Computed values

crystal & symmetry & case & theory & remark & highest zone-center phonon [cm-1] \\
\hline
ZnIn2SiO6 & R-3 & - & r²SCAN & without LO-TO splitting & 740 \\
Pb3ZnSe3Te & R3m & fixed Pb3CdSe3Te cell & GFN1-xTB (tight binding) & without LO-TO splitting & 177 \\